Calculated properties

La3BiS6 (Pmn21) | r2SCAN | density 5.44 g/cm³ | energy above competing phases 15 meV/atom | cohesive energy 5.16 eV/atom
orthorhombic K2Hg2CdS4 (Pbcn) | r2SCAN+rVV10 | density 5.10 g/cm³ | energy above competing phases -16 meV/atom | cohesive energy 2.71 eV/atom
L21 Co2MnGe | r2SCAN | density 8.87 g/cm³ | energy above competing phases -44 meV/atom | cohesive energy 4.41 eV/atom | states at Fermi level 0.31 per eV per atom
cubic Zn4B6O13 (I-43m) | r2SCAN | density 4.26 g/cm³ | energy above competing phases -32 meV/atom | cohesive energy 5.74 eV/atom
chalcopyrite BeSiAs2 | r2SCAN | density 4.10 g/cm³ | energy above competing phases -118 meV/atom | cohesive energy 3.85 eV/atom
ThBiSb (I4/mmm) | r2SCAN+rVV10 | density 10.24 g/cm³ | energy above competing phases 80 meV/atom | cohesive energy 4.66 eV/atom | states at Fermi level 0.43 per eV per atom
MoRe2N2 (R-3m) | vdW-DF-cx | density 15.34 g/cm³ | energy above competing phases 35 meV/atom | states at Fermi level 0.35 per eV per atom
RaPrCuS3 (Pnma) | r2SCAN+rVV10 | density 5.55 g/cm³ | energy above competing phases 55 meV/atom
rhombohedral La4MgAl2SiO12 (R-3) | r2SCAN | density 6.44 g/cm³ | energy above competing phases 65 meV/atom | cohesive energy 6.65 eV/atom
rhombohedral CaTiCl6 (R-3) | r2SCAN+U+rVV10 | density 2.54 g/cm³ | energy above competing phases 39 meV/atom
rhombohedral LiGa3SnP4 (R3m) | r2SCAN+rVV10 | density 3.96 g/cm³ | energy above competing phases 35 meV/atom | cohesive energy 3.60 eV/atom
Mg2Rh2B (Cmce) | r2SCAN | density 6.31 g/cm³ | cohesive energy 4.64 eV/atom | states at Fermi level 0.16 per eV per atom
orthorhombic Cs2PbGe (Ibca) | r2SCAN | density 5.14 g/cm³ | cohesive energy 2.34 eV/atom
hexagonal Sc2O2S (P63/mmc) | r2SCAN | density 3.77 g/cm³
BiAsTe2S (R3m) | rev-vdW-DF2 | density 6.63 g/cm³ | energy above competing phases 27 meV/atom
monoclinic FePS3 (C2/m) | r2SCAN+rVV10 | density 3.14 g/cm³ | energy above competing phases 13 meV/atom | cohesive energy 3.94 eV/atom; vs experimental value: density 3.1 g/cm³ (X-ray density, X-ray diffraction)
tetragonal Fe2WO6 (P42/mnm) | r2SCAN+U | density 6.73 g/cm³ | energy above competing phases 13 meV/atom
tetragonal Ru4RhPdAg6Zn3Ge2Si (P4mm) | r2SCAN | density 10.24 g/cm³ | energy above competing phases 42 meV/atom | cohesive energy 4.06 eV/atom | states at Fermi level 0.34 per eV per atom
tetragonal Fe3Rh2 (I4/mmm) | r2SCAN | density 9.48 g/cm³ | energy above competing phases 12 meV/atom | cohesive energy 5.18 eV/atom | states at Fermi level 0.71 per eV per atom
monoclinic NpWO6 (Pc) | r2SCAN+U | density 7.17 g/cm³ | energy above competing phases 26 meV/atom
orthorhombic W2Ir3B5 (Amm2) | r2SCAN+rVV10 | density 15.42 g/cm³ | energy above competing phases 168 meV/atom | cohesive energy 7.32 eV/atom | states at Fermi level 0.18 per eV per atom
trigonal LiSnMoF6 (P-31c) | r2SCAN+U | density 4.34 g/cm³ | energy above competing phases 41 meV/atom
Sc3TiRu4 (Im-3m) | r2SCAN | density 7.72 g/cm³ | energy above competing phases 21 meV/atom | states at Fermi level 0.66 per eV per atom
tetragonal InSn5Te4 (I4/mmm) | r2SCAN | density 6.48 g/cm³ | energy above competing phases 91 meV/atom | cohesive energy 2.94 eV/atom | states at Fermi level 0.44 per eV per atom
rhombohedral KCdCl3 (R-3) | r2SCAN+rVV10 | density 3.03 g/cm³ | cohesive energy 2.99 eV/atom; vs experimental value: KCdCl3 (E24, Pnma): density 3.33 g/cm³
monoclinic Fe3RuS8 (P2/m) | r2SCAN+rVV10 | density 5.23 g/cm³ | energy above competing phases 25 meV/atom
Heusler MgNi2Sn | r2SCAN | density 7.58 g/cm³ | energy above competing phases 14 meV/atom | cohesive energy 3.80 eV/atom | states at Fermi level 0.48 per eV per atom
trigonal Re3CO (P-3m1) | r2SCAN | density 16.37 g/cm³ | energy above competing phases 11 meV/atom | cohesive energy 7.15 eV/atom | states at Fermi level 0.11 per eV per atom
WC-type HfS (P-6m2) | r2SCAN | density 10.22 g/cm³ | energy above competing phases -153 meV/atom | cohesive energy 6.39 eV/atom | states at Fermi level 0.06 per eV per atom
B1 YN | r2SCAN | density 5.83 g/cm³ | energy above competing phases -334 meV/atom | cohesive energy 6.41 eV/atom; vs experimental value: density 5.9 g/cm³ (cubic, theoretical (fully dense) density), cohesive energy 1197 kJ/mol, or 6.203 eV per atom (heats of formation)
monoclinic In2Ga2AsP3 (C2) | r2SCAN | density 4.75 g/cm³ | energy above competing phases 25 meV/atom | cohesive energy 3.37 eV/atom
orthorhombic Li2Ge2O5 (Imm2) | r2SCAN | density 3.78 g/cm³ | energy above competing phases 75 meV/atom | cohesive energy 4.74 eV/atom